Calculated properties

TaNb2Mo3 in P4/mmm, (101) surface, 9.1 Å film
functional: HSE06
remark: doubtful: it includes the strain energy of another functional's geometry
surface energy σ: 3.22 J m-2

Ni4CoFe in Pmm2, (110) face, t_film = 4.0 Å
functional: HISS
remark: doubtful: it includes the strain energy of another functional's geometry
surface energy σ: 1.45 J m-2

AlPt2Mn in P4/mmm, (110) face, t_film = 4.0 Å
functional: r²SCAN
remark: not the ground state
surface energy σ: 1.77 J m-2

Al2Cu2Pt in P3m1, (11-20) face, t_film = 6.1 Å
functional: HSE06
remark: doubtful: it includes the strain energy of another functional's geometry
surface energy σ: 1.37 J m-2

Hg3CdMgS5 in R3m, (11-20) face, t_film = 8.3 Å
functional: PBEsol+D3
remark: doubtful: it includes the strain energy of another functional's geometry
surface energy σ: 0.59 J m-2

WNbTa2C3 in R3m, (11-20) face, t_film = 6.2 Å
functional: r²SCAN
surface energy σ: 3.29 J m-2

In2ZnLaMg in I-4m2, (100) face, t_film = 6.7 Å
functional: r²SCAN+rVV10
surface energy σ: 1.16 J m-2

Pd2Au3Sn2 in C2/m, (110) surface, 9.8 Å film
functional: PBEsol
surface energy σ: 0.92 J m-2